alpha-quartz SiO2 in P3221, #154, O vacancy complexed with an O vacancy, charge -1, spin 1/2, about C2 symmetry, nucleus: Si with 2 O at 1.68 Å and 2 Si at 2.53 Å, with the most spin by hybrid DFT (HSE06) -> Voronoi spin population of the atom 0.335 electrons, net s-electron spin within the atom's projector augmented-wave sphere 0.066 electrons, p-orbital spin population in the atom's PAW sphere 0.068 electrons, atomic d spin population ρd (PAW sphere) 0.011 electrons
polar dissociation of an isolated SF5Cl molecule to SF5⁺ and Cl⁻ by electron impact by B2GP-PLYP-D3(BJ)//ωB97X-D3(BJ) (remark: not checked against measurements) -> 0 K thermochemical limit for the reaction 8.53 eV
Ge⁺ production in the gas phase through e⁻ + GeS → Ge⁺ + S + 2e⁻ by PBE0-D3(BJ)//ωB97X-D3(BJ) (remark: not checked against measurements) -> 0 K thermochemical limit for the reaction 13.38 eV
TiN in Fm-3m, interstitial B, most stable site, B taken from α-rhombohedral B by PBEsol on rescaled r2SCAN geometries (remark: not checked against measurements) -> energy of solution ΔE_sol (ZPE not included) 4.71 eV
gaseous Ta(NtBu)(OH), name: (tert-butylimido)(hydroxo)tantalum by ωB97M-V//ωB97X-D3(BJ) (remark: spin-contaminated) -> Ta 6s contribution to the orbital from which the electron is removed in vertical ionisation 58 %, Ta 5d contribution to the orbital from which the electron is removed in vertical ionisation 34 %, contribution from outside the free atoms' occupied shells to the orbital emptied by vertical ionisation 6 %, r_rms of the orbital vacated on vertical ionisation 1.7 Å
Cl2 adsorbed on CH3-terminated Si(111), with one CH3 on each top Si atom, coverage 0.87 per nm², intact by RPBE-D3//r2SCAN+rVV10 (remark: not checked against measurements; the gap nearly closes, so it's sensitive to the cell and method) -> energy of adsorption, negative when adsorption is favorable -0.19 eV
homonuclear pair of neutral nitrogen atoms in isolation, lowest electronic state found by scalar-relativistic r2SCAN -> E_HOMO at R = 0.05 Å -5.05 eV, E_HOMO at R = 0.07 Å -5.84 eV, E_HOMO at R = 0.1 Å -6.18 eV, E_HOMO at R = 0.125 Å -5.43 eV, E_HOMO at R = 0.15 Å -4.95 eV, E_HOMO at R = 0.2 Å -4.41 eV
wurtzite GaN in P63mc, #186, Ga vacancy complexed with Ge incorporated on the Ga sublattice, charge 0, spin 1, about C1 symmetry, nucleus: Ga with 4 N at 1.92 to 1.97 Å, 4.76 Å from the atom with the most spin by PBEsol on HSE06 geometries (remark: the isotropic part lacks core polarization) -> isotropic hf interaction constant a of ⁶⁹Ga -40.9 MHz, Ga-69 dipolar hyperfine constant A_dip (A∥ = A_iso + 2A_dip) 0.55 MHz